Formula; Symmetry; System; Method; Remark; Result
amorphous InGaZnO4 with one O atom replaced by N; -; at an O site originally bonded to Ga at 1.90 Å, Zn at 2.13 Å, In at 2.18 Å, In at 2.25 Å; HSE06 (relaxed in HSE06); "a learned potential made the glass; not checked against measurements, and a related check on crystals missed; one site in one model"; "(+1/0) charge transition level below the CBM 0.96 eV; (0/-1) charge transition level below the CBM 1.04 eV; (+1/-1) charge transition level above the VBM 1.64 eV; (+1/0) charge transition level above the VBM 1.67 eV; (0/-1) charge transition level above the VBM 1.60 eV"
gaseous AlCl(NH3); -; name: amminechloroaluminium; ωB97X-D3(BJ); -; "charge on the Al atom from Hirshfeld population analysis (HPA) 0.09 e; charge on the Cl atom from Hirshfeld population analysis (HPA) -0.33 e; Hirshfeld ligand charge q(NH₃) 0.24 e"
(110) surface of molybdenum with a 2×1 superstructure of oxygen in threefold hollows at half-monolayer coverage; -; "N atom (bonded to 2 C and Zr, and to Mo of the surface; one of 3 alike) of intact adsorbed ZrCp(NMe2)3, coverage 0.89 per nm²"; r²SCAN on r²SCAN+rVV10 geometries; at best metastable, as a reacted form is lower; "initial-state Bader charge of N (no core hole) -1.21 e; q_Bader(N) with the core hole (hole charge included) -1.18 e; Bader electron gain ΔN of the adsorbate in response to core ionization (overestimates the transferred charge) 0.56; spread of the N 1s initial-state shifts across like atoms (highest minus lowest) 0.21 eV"
elementary step Mo(NH2)I2* → Mo(HI)(NH)I* on β-Mo2N(001) with Mo/N termination; -; -; r²SCAN+rVV10//rev-vdW-DF2; "the same calculation in rev-vdW-DF2 missed its lab check; the program warned about an electronic state; the barrier may be far too high, as the path may not begin at the reactant's lowest pose; only an estimate, as no saddle converged"; activation energy from the adsorbed reactant 3.00 eV
zinc-blende Si0.5Ge0.5; F-43m; chromium incorporated on the silicon sublattice, an ordered alloy, net spin 2 μB at charge 0 and 3 μB at charge -1; HISS; "may be a broken-symmetry spin state; such barriers missed their lab check, and real ones can be far lower"; "Marcus barrier for electron capture in charge state 0 0.37 eV; hole capture barrier from Marcus theory (initial charge state -1) 0.70 eV"
freestanding (111)-oriented HfO2 thin film 8 cation layers thick, cut from the ferroelectric orthorhombic Pca2_1 phase; -; polar axis c, with 4 H2O taken up on each face and 1 × (H⁺ taken off on the positive face and H⁺ added on the negative face) per 45 Å² cell; r²SCAN+rVV10; "the same calculation in HSE06 missed its lab check; some molecules are loosely bound and turn easily; sensitive to the arrangement of H; the k-mesh can miss a band edge"; "bulk-referenced ionization potential of the positively polarized surface 6.33 eV; ionization energy from the bulk VBM at the negative polar surface 5.14 eV"
cation–anion codoped Pca2₁ Hf0.5Zr0.5O2 (V on 12.5% of cation sites, N on 6.25% of anion sites); -; stress-free, one quasi-random Hf14Zr14V4O60N4 cell, lowest unconstrained path found for polarization reversal in 32 formula units; DFT-LDA; not checked against measurements; ferroelectric switching barrier 47.8 meV per formula unit
aqueous conversion of [Hf(C2O4)(H2O)6]²⁺ (square antiprismatic, singlet, ligand bound by 2 carboxyl O) to [Hf(C2O4)(H2O)5]²⁺ (capped trigonal prismatic, singlet, ligand bound by 2 carboxyl O); -; "balanced by liquid water; ligand, in any protonation state: oxalate"; PBE0-D3(BJ)/SMD//B3LYP-D4 with no outer waters; not checked against measurements; standard Gibbs energy difference (products − reactants) at 25 °C 5.7 kJ/mol
hydroxylated monoclinic ZrO2(-111), with 4.5 bridging OH per nm², carrying the product of O-H* + MoO2Cl2 → O-MoO2Cl* + HCl; -; H2 adsorbed, 1.33 nm² cell; r²SCAN+rVV10; the precursor's own reaction is doubtful; "change in the cell's dipole moment on adsorption (positive if its positive end points outward) 0.04 e Å; zero-point energy correction to the adsorption energy 0.10 eV; ΔS_ads (harmonic, 250 °C, 1 bar) -95 J/(mol K)"
F on O's site in amorphous In-Ga-Zn oxide (In:Ga:Zn = 1:1:2); -; at an O site originally bonded to Zn at 1.92 Å, Zn at 1.95 Å, In at 2.11 Å; HISS; "a learned potential made the glass; not checked against measurements; one site in one model; includes a lasting rearrangement of the glass"; (+1/-1) charge transition level below the CBM -0.02 eV
gas-phase reaction SiF(OH)⁻ → SiF + OH⁻; -; -; ωB97M-V//ωB97X-D3(BJ); "not checked against measurements; more diffuse functions might bind the anion more; the ion is at best metastable"; D(0 K) 3.70 eV
cleavage of the Ge–O bond by HF in water for the GeH2(SiH3)-OH cluster model of SiGe; -; 3 further explicit waters, etchant at 1 mol/L, associative path; ωB97M-V/SMD//B3LYP-D4; this method missed its lab check; "gas-phase electronic contribution to ΔG‡ at 25 °C 44.2 kJ/mol; continuum solvation contribution to the Gibbs energy of activation at 25 °C -33.3 kJ/mol; zero-point vibrational energy (ZPVE) contribution to the Gibbs energy of activation at 25 °C 1.6 kJ/mol; thermal enthalpy contribution to the Gibbs free energy of activation at 25 °C -2.3 kJ/mol; −TΔS contribution to ΔG‡ at 25 °C 53.6 kJ/mol"
gaseous W(PF3); -; name: (trifluorophosphine)tungsten; CCSD(T)//ωB97X-D3(BJ); "not checked against measurements; a ground state's spin is unsure; spin-contaminated; lacks the spin-orbit correction"; vertical detachment energy (VDE) of the anion 2.37 eV
the gas-phase reaction MoCl5(OtBu) → MoCl5 + OtBu; -; -; a collision-limit estimate on CCSD(T)//PBE0-D3(BJ); not checked against measurements; "log10 of the upper limit to the high-pressure-limit rate constant (s⁻¹) at 200 °C -4.0; log10 of the upper limit to the high-pressure-limit rate constant (s⁻¹) at 300 °C 0.2; log10 of the upper limit to the high-pressure-limit rate constant (s⁻¹) at 400 °C 3.1"
gas-phase electron-impact dissociative ionization GeHF2Cl + e⁻ → F⁺ + GeHFCl + 2e⁻; -; -; ωB97M-V//ωB97X-D3(BJ); not checked against measurements; thermodynamic energy threshold E_thr at 0 K 22.77 eV
P-4m2 Si3Ge with 7.5×10²⁰ Sn atoms/cm³ occupying 2.08% of the Si positions; -; ordered alloy, periodic array of neutral dopants, site beside 2 Si and 2 Ge, at the undoped r2SCAN lattice, site symmetry mm2; DFT (r2SCAN); "not checked against measurements; another form is close in energy, and other methods may prefer it"; "eigenstrain along the c axis 0.304 %; basal-plane strain upon cell relaxation 0.304 %; ratio of linear lattice strain to dopant concentration, ε/N 4.03 Å^3; calculated Eg(strained) − Eg(unstrained) for the dopant-induced lattice strain alone 0.020 eV"
TiBr4···(CH3)3CNH2 reactant complex on the gas-phase protonolysis pathway to Ti((CH3)3CNH)Br3 + HBr; -; singlet; PW6B95-D3(BJ)//ωB97X-D3(BJ); not checked against measurements; enthalpy minus the summed enthalpies of the isolated reactants, all at 298 K -62.3 kJ/mol
transition state of the gas-phase reaction Si(CH3)3(N(CH3)2) + B(OH)(OSiH3)2 → Si(CH3)3(OB(OSiH3)2) + HN(CH3)2; -; "singlet path; second reactant: a molecular model of boron's hydroxyl; surface modeled: silica"; ωB97X-D3(BJ); -; "H···N separation in the nascent bond 1.06 Å; Mayer bond order of the forming H-N bond 0.85"
α-quartz SiO2; P3_221; phosphorus incorporated on the oxygen sublattice, net spin 1 μB at charge +2 and 2 μB at charge +1, in a metastable form at charge +1; DD-r²SCAN; "it has rearranged away from the named sites; other motions may carry the capture; the carrier changes its orbital on the way; one vibration describes it poorly; such barriers missed their lab check, and real ones can be far lower"; hole capture barrier from Marcus theory (initial charge state +1) 0.10 eV
polar orthorhombic (Pca21) HfO2 with Ba on 3.12% of the cation sites and compensating vacancies on 1.56% of the O sites; -; stress-free, one quasi-random Hf31BaO63 cell; r²SCAN+rVV10; not checked against measurements; "Hill-averaged bulk modulus 211 GPa; shear modulus (Voigt–Reuss–Hill average) 112 GPa"
amorphous Al2SiO5; -; one He atom, at one cell's bottleneck, in a ring of 3 Al, 2 Si and 5 O atoms, centred 1.78 Å from the nearest atom of the undisturbed glass, closest contact He to O 2.06 Å; transition-state theory on r²SCAN+rVV10; "not checked against measurements; a learned potential made the glass; uncertain by an order of magnitude or more; a real film may be far more permeable"; "log_10 of the 25 °C dilute-gas permeability through that cell, expressed in mol s⁻¹ m⁻¹ Pa⁻¹ -32.3; log_10 of the 200 °C dilute-gas permeability through that cell, expressed in mol s⁻¹ m⁻¹ Pa⁻¹ -25.3; log_10 of the 400 °C dilute-gas permeability through that cell, expressed in mol s⁻¹ m⁻¹ Pa⁻¹ -21.8; log_10 of the 900 °C dilute-gas permeability through that cell, expressed in mol s⁻¹ m⁻¹ Pa⁻¹ -18.2"
Zn in place of one Mo atom 0.6 Å below the Si-terminated Mo3Si(110) surface; -; -; BEEF-vdW on rescaled rev-vdW-DF2 geometries; the same calculation in rev-vdW-DF2 missed its lab check on pure metals; "substitution energy of Zn for Mo relative to bulk Zn and bulk Mo 0.69 eV; E_seg (vs. equivalent site 4.1 Å deep, negative when this site is preferred) -1.00 eV"
clean (110) surface of tungsten; -; "surface W atom (bonded to 10 W, and to C of the adsorbate; 0.1 Å above the adsorbate-free surface's top heavy atom) beside intact adsorbed pyridine, coverage 0.88 per nm²"; r²SCAN+rVV10; -; "shortest W-W bond distance 2.72 Å; length of the longest tungsten–tungsten bond 3.24 Å; W–C bond length to the adsorbate 2.19 Å"
the reaction AlH2(Me-amd)* → AlH2* + Me-amd* on Al/Sc-terminated Al3Sc(111); -; Me-amd: N,N'-dimethylacetamidinate; RPBE//rev-vdW-DF2; "DFT didn't follow the whole path; the reactant is unbound in this method, so this means little; the top lies below the separated reactants or products"; activation energy from the adsorbed reactant -0.27 eV
interstitial H in a heterostructure of amorphous HfO2 between TiN(001) electrodes; -; 1.6 Å from the electrode's outer plane at interface 1, 8.6×10¹³ per cm²; DFT (r2SCAN); "one site in one model; includes a wider rearrangement of the stack; not checked against measurements"; E_f at the electrode's EF (H2 molecule reference) -0.65 eV
amorphous In-Ga mixed oxide with a molar In-to-Ga ratio of 3:1; -; O atom (bonded to 2 In and 1 Ga at 1.87 to 2.12 Å) (the higher in coupling of 2 such), defect-free, quenched sample 1; r²SCAN with semicore states; "such values missed their lab check; a learned potential made the glass"; ¹⁷O NMR quadrupolar coupling parameter C_Q 5.58 MHz
fluorinated β-Ga2O3(010) with 11.6 F/nm²; -; ligand transfer F* + HCOOH → HCOO* + HF, which hands HCOO to a top Ga atom (originally bonded to 3 F and 2 O), 1.37 nm² cell; r²SCAN+rVV10; "the product has a lower form; the surface is metastable, as it has a lower form"; ΔE_ZPE for the reaction, from isolated reactants to isolated products -0.04 eV
amorphous In-Ga-Zn oxide (In:Ga:Zn = 2:1:2); -; O atom (neighbours In at 2.08 Å (which has 5 O), In at 2.11 Å (5 O), In at 2.11 Å (6 O)), defect-free, quenched sample 2, 1 eV broadening, energy scale calibrated to ZnO's measured peak; r²SCAN with half a core hole; "such values missed their lab check; a learned potential made the glass"; "onset energy of the oxygen K-edge NEXAFS spectrum at the 0.25 Mb level 531.13 eV; center of mass of the O K-edge XAS spectrum between 528 and 548 eV 538.38 eV; X-ray absorption peak energy Ep (O K edge, 1st of 3 peaks) 533.1 eV; absorption peak position E_peak at the O K edge (peak 2 of 3) 537.1 eV; E_peak (O K-edge absorption, peak 3 of 3) 539.9 eV"
amorphous Ga-Zn oxide (Ga:Zn = 1:5); -; "Zn atom (bonded to 4 O; 3.45 Å from the defect) at an O vacancy holding two H (charge 0; as two H on metals; the missing O was bonded to 4 Zn; nearest metals Zn at 1.7 Å, Zn at 1.8 Å, Zn at 2.8 Å, Zn at 2.9 Å and Zn at 3.7 Å)"; LAK on r²SCAN geometries; "such values missed their lab check; a learned potential made the glass; the sign means little, as η is near 1"; C_Q (e²qQ/h) of ⁶⁷Zn -6.8 MHz
Ta(NH2)Cl4 adsorbed on N-terminated ε-TaN(10-11); -; -; rev-vdW-DF2; "a bond is so stretched that an adsorbate may be little more than its pieces; some starts fell apart, so it may be short-lived"; "shortest interfacial Ta–N bond, adsorbate Ta to surface N 2.00 Å; shortest bond from adsorbate Ta to surface Ta 2.95 Å; shortest interfacial Cl–Ta bond, adsorbate Cl to surface Ta 2.47 Å; shortest interfacial N–Ta bond, adsorbate N to surface Ta 2.17 Å; maximum Ta-Cl bond length within the adsorbate 2.64 Å; maximum N-H bond length within the adsorbate 1.03 Å"
otherwise H-covered Si(001)-2×1 with rebonded SB steps; -; reaction H2O(g) → OH* + H* (dissociative adsorption) at the two atoms of the upper terrace's last dimer (bare Si and bare Si), 4.73 nm² cell; r²SCAN+rVV10; not checked against measurements; "precursor-state adsorption energy before reaction (negative = bound) -0.65 eV; overall reaction energy, from the separated reactants to the product -2.71 eV"
H/4H-SiC(0001) (1 ML, Si on-top sites); -; band of the antisymmetric Mo-O stretch of O bonded to Mo (one mode per cell) at the reacting site after the step Si-H* + MoO2Cl2 → Si-MoO2Cl* + HCl, 1.0 nm² cell; rev-vdW-DF2; the product may have lower forms; harmonic normal-mode frequency 959 cm^-1